Calculated properties

A15 GaV3 ((001)-plane biaxial strain: +2%, cell clamped out of plane) was studied in PET-OMat-S (machine-learned potential), where its elastic strain energy equals 9.495 meV/atom and its average of the two in-plane principal stresses (tension taken as positive) equals 5.415 GPa. Within PET-OMat-S (machine-learned potential), ordered Mo0.5W0.5O3 in Amm2, No. 38 (+0.8% isotropic strain within the (001) plane) is found to have an elastic strain energy of 1.730 meV/atom and an average of the two in-plane principal stresses (tension taken as positive) of 2.451 GPa. Pb2Bi2Se5 in P-3m1 (+2% biaxial strain in the (0001) plane) was studied in r2SCAN+rVV10, where its elastic strain energy equals 5.704 meV/atom and its average of the two in-plane principal stresses (tension taken as positive) equals 1.569 GPa. Within PET-OMAD-S+D3(BJ) (machine-learned potential), ordered Cd0.75Hg0.25Te in P3m1, No. 156 (-0.5% isotropic strain within the (0001) plane) is found to have an elastic strain energy of 0.365 meV/atom and an average of the two in-plane principal stresses (tension taken as positive) of -0.357 GPa.